Within DFT-PBEsol, Zr2ZnIn (I4/mmm) is found to have a density of states within about 0.2 eV of the Fermi level of 0.751 states/eV per atom, a mean Fermi velocity of 4.367 10⁵ m/s, a shear modulus (Hill average) of 44.30 GPa, a Young's modulus (Hill average) of 116.8 GPa, an elastic constant C11 of 151.9 GPa and an elastic constant C12 of 76.88 GPa.
Within DFT-r2SCAN, Zr3TiRh4(110) surface (P4/mmm) (6.6 Å thick film) is found to have a density of states within about 0.2 eV of the Fermi level of 0.615 states/eV per atom.
Ni2AgSn(100) surface (Ama2) (6.6 Å thick film) was studied in r2SCAN+SOC, where its density of states within about 0.2 eV of the Fermi level equals 0.665 states/eV per atom.
Au6AgIn2(100) surface (P4_2/mnm) (4.4 Å thick film) was studied in DFT-HSE06 (remark: doubtful), where its density of states within about 0.2 eV of the Fermi level equals 0.177 states/eV per atom.
The (11-20) surface of AuInBi (P63mc) (6.7 Å film) was studied in rev-vdW-DF2 (remark: doubtful), where its density of states within about 0.2 eV of the Fermi level equals 0.527 states/eV per atom.
Within DFT-HSE06, LaFe2PN(100) surface (Cmcm) (7.5 Å thick film) is found to have a density of states within about 0.2 eV of the Fermi level of 0.350 states/eV per atom.
Within DFT-PBEsol, the (001) surface of Ti3Cu2Al4 (C2/m) (13.5 Å film) is found to have a density of states within about 0.2 eV of the Fermi level of 0.578 states/eV per atom.
Within r2SCAN+rVV10, HfTiCu(110) surface (P4/nmm) (4.3 Å thick film) is found to have a density of states within about 0.2 eV of the Fermi level of 1.527 states/eV per atom.
RuCu2Al3 (P4/mmm) was studied in HSE12s, where its density of states within about 0.2 eV of the Fermi level equals 0.143 states/eV per atom.
Within DFT-r2SCAN, Sc4Te4Se(110) surface (C2/m) (7.5 Å thick film) is found to have a density of states within about 0.2 eV of the Fermi level of 0.650 states/eV per atom.
Within HISS, Y3MnAl3Ge2(10-10) surface (P-62m) (6.0 Å thick film) (remark: not the ground state) is found to have a density of states within about 0.2 eV of the Fermi level of 0.223 states/eV per atom, a spin polarisation near the Fermi level of -52.28 % and a largest spin moment on one atom of 4.164 μB.
Within r2SCAN+SOC, Nb4W3Mo4(110) surface (C2/m) (13.3 Å thick film) is found to have a density of states within about 0.2 eV of the Fermi level of 0.668 states/eV per atom.
Within DFT-HSE06, the (11-20) surface of BaLaTe2 (R-3m) (7.0 Å film) is found to have a density of states within about 0.2 eV of the Fermi level of 0.358 states/eV per atom.
Ca5Au4In (P4/mmm) was studied in HSE12s, where its density of states within about 0.2 eV of the Fermi level equals 0.518 states/eV per atom.
ScAg8(100) surface (I4/mmm) (8.6 Å thick film) was studied in optB88-vdW (remark: doubtful), where its density of states within about 0.2 eV of the Fermi level equals 0.559 states/eV per atom.
MoNiCu(11-20) surface (P-6m2) (10.2 Å thick film) was studied in DFT-r2SCAN, where its density of states within about 0.2 eV of the Fermi level equals 0.968 states/eV per atom.
Within DFT-PBEsol, the (101) surface of Sr4Mg5La (P4/mmm) (12.0 Å film) is found to have a density of states within about 0.2 eV of the Fermi level of 1.056 states/eV per atom.
Within mBEEF, the (100) surface of PtAl3 (Pnma) (3.4 Å film) is found to have a density of states within about 0.2 eV of the Fermi level of 0.426 states/eV per atom.
Zr2CSi(100) surface (Pmn2_1) (9.6 Å thick film) was studied in TM, where its density of states within about 0.2 eV of the Fermi level equals 0.355 states/eV per atom.
Ni5Cu4(001) surface (I4/mmm) (3.5 Å thick film) was studied in DFT-PBEsol, where its density of states within about 0.2 eV of the Fermi level equals 1.490 states/eV per atom, its spin polarisation near the Fermi level equals -69.43 % and its largest spin moment on one atom equals 0.650 μB.
A thin film exposing the (10-10) face of RhIn2 (thickness t ≈ 13 Å) was studied in DFT-PBEsol, where its density of states within about 0.2 eV of the Fermi level equals 0.486 states/eV per atom.
Within DFT-HSE06, La3MnGa3Ge2(10-10) surface (P-62m) (6.2 Å thick film) (remark: not the ground state) is found to have a density of states within about 0.2 eV of the Fermi level of 0.329 states/eV per atom, a spin polarisation near the Fermi level of -20.59 % and a largest spin moment on one atom of 4.077 μB.
Within DFT-r2SCAN, CoCu5Al(11-20) surface (R3m) (6.4 Å thick film) is found to have a density of states within about 0.2 eV of the Fermi level of 0.382 states/eV per atom, a spin polarisation near the Fermi level of -17.53 % and a largest spin moment on one atom of 2.091 μB.
Within DFT-PBEsol, In6Ga2Bi(100) surface (C2/m) (9.6 Å thick film) (remark: doubtful) is found to have a density of states within about 0.2 eV of the Fermi level of 0.409 states/eV per atom.